Formula	Symmetry	System	Functional	Cell volume per atom [Å3/atom]
ordered In0.5Ga0.25Al0.25Sb	P-4m2	+3% uniaxial strain parallel to [001]	MACE-MPA-0 (machine-learned potential)	33.1